First-principles data

HfO6PtSr2 (10-1) (No. 14), 2 O termination above O, from the bulk band edges / r2SCAN / EA 3.20 eV
Ni2In-type GaMnPt, dilute Si solute / r2SCAN (remark: it replaces Ga; with a chemical potential of -0.45 eV for the replaced atom) / heat of solution with respect to the pure elemental solute -0.48 eV
LiN3Si2 (No. 36), V_N, site 4a: 0 0.23 0.57 / r²SCAN with HSE06 band edges (remark: further charges may be stable) / full width at half maximum of the emission band at 300 K for hole capture at charge 0 0.69 eV
alpha-neodymium metaborate, Cl_O, Wyckoff site 8f, x = 0.2, y = 0.41, z = 0.5 / DD-RSH-CAM (remark: 4f levels left out) / E(+/-) - E_VBM 6.37 eV / E_CBM - E(+/-) 3.21 eV
S2TeZn3 (No. 9), Te_S, 4a site at x = 0.4, y = 0.26, z = 0.64, growth conditions giving the lowest defect formation energy / r²SCAN with HSE06 band edges / formation energy (E_F = E_g/2) 0.10 eV
Ba2Sb2Zn (No. 72), O_Sb / HSE06 (remark: further charges may be stable) / E(+/-) - E_VBM 0.59 eV / E_CBM - E(+/-) 0.21 eV
alpha-quartz germania (No. 152), F_O–F_O pair / HSE06 / E_b for (F_O-F_O) (q = +2) formed from F_O (q = +1) + F_O (q = +1) (energy released on pairing) -0.36 eV / E_b for (F_O-F_O) (q = 0) formed from F_O (q = -1) + F_O (q = +1) (energy released on pairing) 1.85 eV / E_b for (F_O-F_O) (q = -2) formed from F_O (q = -1) + F_O (q = -1) (energy released on pairing) -0.38 eV
Mg2C3 (magnesium sesquicarbide) (No. 58), N_C, 4g site at (0.21, 0.88, 0), under growth conditions most favorable to the defect / r²SCAN with HSE06 band edges (remark: further charges may be stable) / defect formation energy at the valence band maximum (q = +1) -0.23 eV / defect formation energy at the valence band maximum (q = -1) 4.02 eV
Bi2O2S (bismuth oxysulfide) (No. 58), O diffusion via vacancies, ion charge: -2, path: the easiest / r²SCAN on a learned potential's paths / activation energy for migration 0.50 eV
BaC2 (barium carbide) (No. 15), (111)-oriented surface, C termination above Ba / r2SCAN / E_surf 0.35 J m⁻²
Bi4P6Se18 (No. 2), Br_Se, 2i position, fractional coordinates 0.17, 0.78, 0.3 / DD-RSH-CAM / E(+/-) - E_VBM 1.59 eV / E_CBM - E(+/-) 0.56 eV
Ba2MgB2S6 (C2/m), (001) surface, ending in Ba over 2 S / r2SCAN / vertical relaxation of surface barium (negative towards the centre of the slab) -0.20 angstrom
zinc-blende mercury telluride, dilute Mg solute / r²SCAN+rVV10 (remark: it replaces Hg; with a chemical potential of -0.32 eV for the replaced atom) / heat of solution with respect to the pure elemental solute -1.95 eV
MnTa2Te6 (C2/m), (20-1) surface, ending in Te over 2 Te / r²SCAN+rVV10 / μ_loc (topmost Mn atoms) 3.54 μ_B
BPt2 (100) (No. 58), a half layer of Pt termination above B / r2SCAN / E_surf 1.93 J m⁻²
quadruple perovskite CaCu3Mn4O12 (310), O termination above CuMn2 (out of Cu2Mn2) and O and, on the other side, Cu (out of Cu2Mn2) termination above 3 O / r2SCAN / mean surface excess energy per unit area 1.50 J m⁻² / isotropic part of the mean tensile surface stress 0.8 N/m